Calculated properties

* crystalline Nb3TiC4–HfO2 interface: r²SCAN (remark: a learned potential made the glass) Φm,vac (separated metal slab) 3.550 eV, unrelaxed W_sep 1.654 J/m2
* F-43m AgI(100) on F-43m CdTe(100), fit 2: r²SCAN+rVV10 with dielectric-dependent hybrid r²SCAN band edges (remark: not checked against measurements) valence-band offset (AgI minus CdTe) -0.16 eV, conduction-band offset (AgI minus CdTe) 1.19 eV
* NbB2/InAs(100) interface: r²SCAN interface energy per unit area 1.51 J/m2
* 1L-Bi2Se3/1L-antimonene: r²SCAN+rVV10 (remark: unreliable, as it has next to no gap) Eb 13.14 meV Å⁻², interlayer spacing 3.483 angstrom, interface dipole energy 0.165 eV